## amorphous In-Ga-Zn oxide (In:Ga:Zn = 1:1:2), O atom (bonded to 1 Ga and 2 Zn; 3.70 Å from the defect) at an O vacancy (charge +2; the missing O was bonded to 1 In, 1 Ga and 2 Zn; nearest metals Zn at 2.4 Å, Zn at 2.4 Å, Ga at 2.6 Å, Zn at 3.3 Å and Ga at 3.4 Å)
HSE06 on r²SCAN geometries results
remark: such values missed their lab check; a learned potential made the glass; includes a lasting rearrangement of the glass
oxygen-17 quadrupolar coupling C_Q: 4.89 MHz

## amorphous indium-zinc oxide (1:1 In:Zn), O atom (bonded to 2 In and 1 Zn; 3.73 Å from the defect) at an O vacancy holding one H (charge +1; as H on metal; the missing O was bonded to 4 In; nearest metals In at 2.1 Å, In at 2.2 Å, In at 2.2 Å, In at 2.4 Å and Zn at 3.5 Å)
LAK on r²SCAN geometries results
remark: such values missed their lab check; a learned potential made the glass
oxygen-17 quadrupolar coupling C_Q: -3.26 MHz

## amorphous oxide with a metal composition of In:Ga:Zn = 2:2:1, O atom (bonded to 2 In, 1 Ga and 1 Zn at 1.87 to 2.59 Å), defect-free, quenched sample 2
r²SCAN results
remark: such values missed their lab check; a learned potential made the glass
oxygen-17 quadrupolar coupling C_Q: -3.21 MHz
asymmetry ηQ of the quadrupole coupling tensor: 0.83

## InGaZnO4 (amorphous, quench rate = 270 K/ps), O atom (bonded to 2 Ga and 1 Zn; 3.80 Å from the defect) at interstitial H (charge -1; as a hydroxyl; nearest metals Zn at 2.5 Å, In at 2.5 Å, In at 2.7 Å, Zn at 2.7 Å and Zn at 2.8 Å)
LAK on r²SCAN geometries results
remark: such values missed their lab check; a learned potential made the glass; the structure isn't a minimum in HSE06; it may ionize in a larger cell; metals trap two of the electrons, and in HSE06 such forms are almost never as stable as charge +1; includes a lasting rearrangement of the glass; the sign means little, as η is near 1
oxygen-17 quadrupolar coupling C_Q: -3.90 MHz

## amorphous oxide with a metal composition of In:Ga:Zn = 1:1:4, O atom (neighbours Zn at 1.90 Å (which has 3 O), Ga at 1.93 Å (5 O), In at 2.16 Å (4 O); 2.15 Å from the defect) at an O vacancy (charge +2; the missing O was bonded to 1 In and 3 Zn; nearest metals In at 1.6 Å, Zn at 2.5 Å, Zn at 2.5 Å, Zn at 2.7 Å and Ga at 3.0 Å)
LAK on r²SCAN geometries results
remark: such values missed their lab check; a learned potential made the glass
oxygen-17 quadrupolar coupling C_Q: 5.48 MHz
asymmetry ηQ of the quadrupole coupling tensor: 0.67

## amorphous indium-gallium oxide (1:1 In:Ga), O atom (bonded to 1 In and 2 Ga at 1.81 to 2.16 Å), defect-free, quenched sample 3
r²SCAN with semicore states results
remark: such values missed their lab check; a learned potential made the glass
oxygen-17 quadrupolar coupling C_Q: 4.22 MHz

## amorphous oxide with a metal composition of In:Ga:Zn = 3:1:2, O atom (bonded to 3 In and 1 Zn; 3.83 Å from the defect) at an O vacancy (charge +2; the missing O was bonded to 2 In and 1 Ga; nearest metals In at 2.3 Å, In at 2.4 Å, Ga at 2.6 Å, Zn at 3.4 Å and Ga at 3.5 Å)
r²SCAN results
remark: such values missed their lab check; a learned potential made the glass
oxygen-17 quadrupolar coupling C_Q: 1.24 MHz
asymmetry ηQ of the quadrupole coupling tensor: 0.56

## amorphous indium-gallium oxide (2:1 In:Ga), O atom (bonded to 4 In; 3.37 Å from the defect) at an O vacancy holding one H (charge -1; as H on metal; the missing O was bonded to 2 In and 1 Ga; nearest metals In at 1.4 Å, In at 1.9 Å, Ga at 2.2 Å, In at 3.4 Å and In at 3.4 Å)
HSE06 on r²SCAN geometries results
remark: such values missed their lab check; a learned potential made the glass; metals trap two of the electrons, and in HSE06 such forms are almost never as stable as charge +1
oxygen-17 quadrupolar coupling C_Q: 2.21 MHz

## amorphous indium-gallium oxide (1:5 In:Ga), O atom (bonded to 1 In and 2 Ga; 2.97 Å from the defect) at an O vacancy holding two H (charge +2; as one H on metal and a hydroxyl; the missing O was bonded to 3 Ga; nearest metals Ga at 2.0 Å, Ga at 2.2 Å, Ga at 2.6 Å, Ga at 3.2 Å and Ga at 3.4 Å)
HSE06 on r²SCAN geometries results
remark: such values missed their lab check; a learned potential made the glass; the sign means little, as η is near 1
oxygen-17 quadrupolar coupling C_Q: 4.49 MHz

## a-In2O3, O atom (bonded to 3 In; 2.65 Å from the defect) at an O vacancy (charge 0; the missing O was bonded to 3 In; nearest metals In at 1.9 Å, In at 2.4 Å, In at 3.1 Å, In at 3.7 Å and In at 3.8 Å)
r²SCAN results
remark: such values missed their lab check; a learned potential made the glass; the structure isn't a minimum in HSE06; it may ionize in a larger cell; includes a lasting rearrangement of the glass
oxygen-17 quadrupolar coupling C_Q: 3.69 MHz
asymmetry ηQ of the quadrupole coupling tensor: 0.66

## amorphous In-Ga-Zn oxide (In:Ga:Zn = 1:3:2), O atom (bonded to 1 In, 1 Ga and 1 Zn at 1.86 to 2.32 Å), defect-free, quenched sample 2
HSE06 on r²SCAN geometries results
remark: such values missed their lab check; a learned potential made the glass
oxygen-17 quadrupolar coupling C_Q: -2.64 MHz

## amorphous oxide with a metal composition of In:Ga:Zn = 2:3:1, O atom (bonded to 3 Ga; 2.74 Å from the defect) at an O vacancy holding one H (charge -1; as H on metal; the missing O was bonded to 1 In and 2 Ga; nearest metals Ga at 1.6 Å, Ga at 2.2 Å, In at 2.5 Å, Ga at 2.7 Å and Ga at 3.5 Å)
r²SCAN results
remark: such values missed their lab check; a learned potential made the glass; it may ionize in a larger cell; metals trap two of the electrons, and in HSE06 such forms are almost never as stable as charge +1
oxygen-17 quadrupolar coupling C_Q: 5.01 MHz
asymmetry ηQ of the quadrupole coupling tensor: 0.52

## amorphous In-Ga-Zn oxide (In:Ga:Zn = 2:1:1), O atom (bonded to 4 In; 3.54 Å from the defect) at an O vacancy holding one H (charge -1; as H on metal; the missing O was bonded to 1 In and 2 Ga; nearest metals Ga at 1.8 Å, In at 2.1 Å, Ga at 2.7 Å, In at 3.2 Å and Zn at 3.3 Å)
r²SCAN results
remark: such values missed their lab check; a learned potential made the glass; it may ionize in a larger cell; metals trap two of the electrons, and in HSE06 such forms are almost never as stable as charge +1; includes a lasting rearrangement of the glass
oxygen-17 quadrupolar coupling C_Q: -2.48 MHz
asymmetry ηQ of the quadrupole coupling tensor: 0.17

## amorphous In-Zn oxide (In:Zn = 1:2), O atom (bonded to 2 In and 2 Zn; 2.57 Å from the defect) at an O vacancy (charge +2; the missing O was bonded to 4 In; nearest metals In at 2.1 Å, In at 2.2 Å, In at 2.4 Å, In at 2.8 Å and Zn at 3.0 Å)
r²SCAN results
remark: such values missed their lab check; a learned potential made the glass; includes a lasting rearrangement of the glass
oxygen-17 quadrupolar coupling C_Q: 3.65 MHz
asymmetry ηQ of the quadrupole coupling tensor: 0.40

## amorphous oxide with a metal composition of In:Ga:Zn = 1:2:1, O atom (bonded to 1 In, 1 Ga and 1 Zn at 1.86 to 2.24 Å), defect-free, quenched sample 3
LAK on r²SCAN geometries results
remark: such values missed their lab check; a learned potential made the glass
oxygen-17 quadrupolar coupling C_Q: 4.74 MHz

## amorphous oxide with a metal composition of In:Ga:Zn = 4:2:3, O atom (bonded to 1 Ga and 2 Zn at 1.83 to 1.99 Å), defect-free, quenched sample 2
r²SCAN results
remark: such values missed their lab check; a learned potential made the glass
oxygen-17 quadrupolar coupling C_Q: 4.68 MHz
asymmetry ηQ of the quadrupole coupling tensor: 0.45